With LAK on r²SCAN geometries, we obtain for an In atom (bonded to 5 O; 3.69 Å from the defect) at an O vacancy holding two H (charge 0; as two H on metals; the missing O was bonded to 1 In and 3 Zn; nearest metals Zn at 2.1 Å, Zn at 2.1 Å, Zn at 2.3 Å, In at 2.3 Å and Zn at 3.2 Å) in indium zinc oxide (amorphous, 1 In per 3 Zn) (remark: such values missed their lab check, which had only other elements; a learned potential made the glass) a nuclear quadrupole interaction constant C_Q(¹¹⁵In) of 217 MHz.